At the HSE06 on r2SCAN geometries level, a Zn atom (bonded to 5 O at 1.91 to 2.30 Å) in non-crystalline In–Ga–Zn oxide with [In]:[Ga]:[Zn] = 10:1:1 (defect-free, quenched sample 5) (remark: such values missed their lab check; a learned potential made the glass) shows a C_Q(⁶⁷Zn) of -27.4 MHz. At the LAK on r2SCAN geometries level, a Zn atom (bonded to 5 O; 3.95 Å from the defect) at an O vacancy (charge 0; the missing O was bonded to 1 In and 3 Zn; nearest metals In at 1.4 Å, Zn at 1.9 Å, Zn at 2.0 Å, Zn at 2.2 Å and Zn at 3.2 Å) in non-crystalline In–Ga–Zn oxide with [In]:[Ga]:[Zn] = 2:1:3 (remark: such values missed their lab check; a learned potential made the glass) shows a C_Q(⁶⁷Zn) of -31.3 MHz. At the r2SCAN level, a Zn atom (bonded to 4 O; 2.62 Å from the defect) at interstitial H (charge +1; as a hydroxyl; nearest metals Zn at 2.4 Å, Zn at 2.5 Å, Zn at 2.5 Å, Zn at 2.6 Å and Zn at 2.6 Å) in amorphous Ga-Zn-O with Ga:Zn = 1:5 (remark: such values missed their lab check; a learned potential made the glass) shows a C_Q(⁶⁷Zn) of -19.0 MHz and an EFG tensor asymmetry of 0.29. According to r2SCAN, a Zn atom (bonded to 4 O; 3.18 Å from the defect) at interstitial H (charge -1; as H on metal; nearest metals In at 1.9 Å, In at 2.0 Å, Ga at 2.7 Å, In at 3.1 Å and Zn at 3.2 Å) in amorphous In-Ga-Zn oxide (In:Ga:Zn = 2:3:1) (remark: such values missed their lab check; a learned potential made the glass; usually not the lowest form at this charge; includes a lasting rearrangement of the glass) has a C_Q(⁶⁷Zn) of 20.1 MHz and an EFG tensor asymmetry of 0.45. At the r2SCAN level, a Zn atom (bonded to 5 O at 1.98 to 2.39 Å) in amorphous In-Zn-O with In:Zn = 1:2 (defect-free, quenched sample 7) (remark: such values missed their lab check; a learned potential made the glass) shows a C_Q(⁶⁷Zn) of 34.9 MHz and an EFG tensor asymmetry of 0.39. According to r2SCAN, a Zn atom (bonded to 3 O and 1 H; to 4 O without the defect; 1.74 Å from the defect) at an O vacancy holding one H (charge +1; as H on metal; the missing O was bonded to 1 In and 2 Zn; nearest metals Zn at 1.9 Å, Zn at 2.0 Å, In at 2.3 Å, Zn at 2.8 Å and Zn at 3.1 Å) in amorphous In-Ga-Zn oxide (In:Ga:Zn = 5:1:6) (remark: such values missed their lab check; a learned potential made the glass; includes a lasting rearrangement of the glass) has a C_Q(⁶⁷Zn) of -26.8 MHz and an EFG tensor asymmetry of 0.15. At the LAK on r2SCAN geometries level, a Zn atom (bonded to 3 O; 3.61 Å from the defect) at an O vacancy with one H 4.3 Å away (charge +1; as H on metal; the missing O was bonded to 2 In and 1 Ga; the metals nearest to the vacant site are Ga at 1.9 Å, In at 2.4 Å, In at 2.9 Å, Zn at 3.3 Å and Zn at 4.0 Å) in reduced-density amorphous InGaZnO$_4$ (ρ = 4.75 g cm⁻³) (remark: such values missed their lab check; a learned potential made the glass) shows a C_Q(⁶⁷Zn) of 49.2 MHz. According to r2SCAN, a Zn atom (bonded to 4 O; 2.63 Å from the defect) at an O vacancy with one H 4.1 Å away (charge -1; as H on metal; the missing O was bonded to 2 Ga and 1 Zn; the metals nearest to the vacant site are Zn at 1.3 Å, Ga at 1.4 Å, Ga at 2.5 Å, Ga at 3.3 Å and Ga at 3.7 Å) in amorphous Ga-Zn-O with Ga:Zn = 2:1 (remark: such values missed their lab check; a learned potential made the glass; metals trap two of the electrons; includes a lasting rearrangement of the glass) has a C_Q(⁶⁷Zn) of 13.4 MHz and an EFG tensor asymmetry of 0.13. At the HSE06 on r2SCAN geometries level, a Zn atom (with a share of the trapped electrons; neighbours O at 1.95 and 1.96 Å; nearest metal In at 2.72 Å; 1.53 Å from the defect) at an O vacancy with one H 3.5 Å away (charge -1; as H on metal; the missing O was bonded to 1 In and 3 Zn; the metals nearest to the vacant site are Zn at 1.5 Å, Zn at 2.0 Å, Zn at 2.1 Å, In at 2.1 Å and In at 3.5 Å) in amorphous In-Zn oxide (In:Zn = 1:3) (remark: such values missed their lab check; a learned potential made the glass; it may ionize in a larger cell; metals trap two of the electrons, and in HSE06 such forms are almost never as stable as charge +1) shows a C_Q(⁶⁷Zn) of 42.3 MHz and an EFG tensor asymmetry of 0.26. At the HSE06 on r2SCAN geometries level, a Zn atom (bonded to 4 O; 3.01 Å from the defect) at interstitial H (charge -1; as a hydroxyl; nearest metals Zn at 2.4 Å, In at 2.6 Å, Ga at 2.6 Å, Ga at 2.6 Å and Zn at 2.7 Å) in non-crystalline In–Ga–Zn oxide with [In]:[Ga]:[Zn] = 1:3:6 (remark: such values missed their lab check; a learned potential made the glass; metals trap two of the electrons, and in HSE06 such forms are almost never as stable as charge +1) shows a C_Q(⁶⁷Zn) of 19.0 MHz. According to r2SCAN, a Zn atom (bonded to 4 O; to 5 O without the defect; 3.40 Å from the defect) at an O vacancy (charge 0; the missing O was bonded to 3 In; nearest metals In at 2.0 Å, In at 2.3 Å, In at 2.6 Å, Zn at 3.2 Å and Zn at 3.3 Å) in amorphous In-Zn-O with In:Zn = 1:1 (remark: such values missed their lab check; a learned potential made the glass; it may ionize in a larger cell) has a C_Q(⁶⁷Zn) of 42.1 MHz and an EFG tensor asymmetry of 0.53. According to r2SCAN, a Zn atom (bonded to 5 O; to 4 O without the defect; 3.85 Å from the defect) at interstitial H (charge -1; as a hydroxyl; nearest metals Ga at 2.4 Å, Ga at 2.6 Å, Zn at 2.7 Å, Ga at 2.8 Å and Ga at 2.8 Å) in amorphous Ga-Zn-O with Ga:Zn = 1:1 (remark: such values missed their lab check; a learned potential made the glass; metals trap two of the electrons) has a C_Q(⁶⁷Zn) of 28.3 MHz and an EFG tensor asymmetry of 0.45. At the r2SCAN level, a Zn atom (bonded to 4 O at 1.91 to 1.98 Å) in non-crystalline In–Ga–Zn oxide with [In]:[Ga]:[Zn] = 5:1:3 (defect-free, quenched sample 5) (remark: such values missed their lab check; a learned potential made the glass) shows a C_Q(⁶⁷Zn) of 13.2 MHz and an EFG tensor asymmetry of 0.60. At the r2SCAN level, a Zn atom (bonded to 4 O; to 5 O without the defect; 3.66 Å from the defect) at an O vacancy (charge +2; the missing O was bonded to 2 In and 2 Zn; nearest metals In at 2.2 Å, Zn at 2.2 Å, In at 2.4 Å, Zn at 2.5 Å and Zn at 3.2 Å) in amorphous In-Zn-O with In:Zn = 1:5 (remark: such values missed their lab check; a learned potential made the glass; the structure isn't a minimum in HSE06) shows a C_Q(⁶⁷Zn) of 21.5 MHz and an EFG tensor asymmetry of 0.56. According to r2SCAN, a Zn atom (bonded to 4 O at 1.94 to 2.01 Å) in non-crystalline In–Ga–Zn oxide with [In]:[Ga]:[Zn] = 2:1:1 (defect-free, quenched sample 8) (remark: such values missed their lab check; a learned potential made the glass) has a C_Q(⁶⁷Zn) of -10.6 MHz and an EFG tensor asymmetry of 0.83. At the LAK on r2SCAN geometries level, a Zn atom (bonded to 4 O; 2.16 Å from the defect) at interstitial H (charge -1; as a hydroxyl; nearest metals Zn at 2.2 Å, Zn at 2.4 Å, Zn at 2.4 Å, Zn at 2.4 Å and Zn at 2.7 Å) in amorphous Ga-Zn-O with Ga:Zn = 1:2 (remark: such values missed their lab check; a learned potential made the glass; metals trap two of the electrons, and in HSE06 such forms are almost never as stable as charge +1; includes a lasting rearrangement of the glass) shows a C_Q(⁶⁷Zn) of -13.3 MHz. According to HSE06 on r2SCAN geometries, a Zn atom (bonded to 4 O; 3.51 Å from the defect) at an O vacancy (charge 0; the missing O was bonded to 2 In and 1 Ga; nearest metals In at 1.7 Å, In at 1.9 Å, Ga at 2.6 Å, Ga at 3.1 Å and Ga at 3.4 Å) in non-crystalline In–Ga–Zn oxide with [In]:[Ga]:[Zn] = 3:2:1 (remark: such values missed their lab check; a learned potential made the glass) has a C_Q(⁶⁷Zn) of 24.6 MHz. At the LAK on r2SCAN geometries level, a Zn atom (bonded to 5 O; 3.57 Å from the defect) at interstitial H (charge -1; as H on metal; nearest metals Zn at 1.6 Å, Ga at 1.9 Å, Ga at 2.7 Å, Zn at 2.7 Å and Zn at 3.6 Å) in non-crystalline In–Ga–Zn oxide with [In]:[Ga]:[Zn] = 1:3:2 (remark: such values missed their lab check; a learned potential made the glass; usually not the lowest form at this charge) shows a C_Q(⁶⁷Zn) of -11.2 MHz. At the LAK on r2SCAN geometries level, a Zn atom (bonded to 4 O; 3.60 Å from the defect) at interstitial H (charge -1; as H on metal; nearest metals Ga at 1.5 Å, Zn at 2.2 Å, Ga at 2.7 Å, Ga at 3.0 Å and Ga at 3.3 Å) in amorphous Ga-Zn-O with Ga:Zn = 5:1 (remark: such values missed their lab check; a learned potential made the glass; usually not the lowest form at this charge; includes a lasting rearrangement of the glass) shows a C_Q(⁶⁷Zn) of -11.1 MHz. At the r2SCAN level, a Zn atom (bonded to 4 O; 2.35 Å from the defect) at interstitial H (charge -1; as a hydroxyl; nearest metals Zn at 2.3 Å, Zn at 2.5 Å, Zn at 2.5 Å, Zn at 2.6 Å and Ga at 2.9 Å) in non-crystalline In–Ga–Zn oxide with [In]:[Ga]:[Zn] = 1:1:4 (remark: such values missed their lab check; a learned potential made the glass; it may ionize in a larger cell; metals trap two of the electrons, and in HSE06 such forms are almost never as stable as charge +1; includes a lasting rearrangement of the glass) shows a C_Q(⁶⁷Zn) of -26.1 MHz and an EFG tensor asymmetry of 0.67. According to r2SCAN, a Zn atom (bonded to 4 O; 3.07 Å from the defect) at interstitial H (charge +1; as a hydroxyl; nearest metals Zn at 2.5 Å, Zn at 2.5 Å, In at 2.7 Å, In at 2.7 Å and In at 2.7 Å) in amorphous In-Ga-Zn oxide (In:Ga:Zn = 1:1:2) (remark: such values missed their lab check; a learned potential made the glass; includes a lasting rearrangement of the glass) has a C_Q(⁶⁷Zn) of 44.2 MHz and an EFG tensor asymmetry of 0.38. At the HSE06 on r2SCAN geometries level, a Zn atom (bonded to 4 O; 2.97 Å from the defect) at interstitial H (charge -1; as H on metal; nearest metals Zn at 1.7 Å, In at 1.9 Å, Zn at 2.8 Å, Zn at 3.0 Å and Zn at 3.4 Å) in amorphous In-Zn-O with In:Zn = 2:1 (remark: such values missed their lab check; a learned potential made the glass; usually not the lowest form at this charge; includes a lasting rearrangement of the glass) shows a C_Q(⁶⁷Zn) of 21.9 MHz.